Computed values

Q: What does TASK give for interstitial H near the interface of amorphous HfO2 on amorphous In2O3 (0.9 Å into the amorphous In2O3 from interface 1, bonded to 1 O at charge +1, bonded to 2 In at charge -1) (remark: one site in one model; shallow levels aren't counted)?
A: The lowest-formation-energy charge state across the whole amorphous In2O3 band gap is 1 e.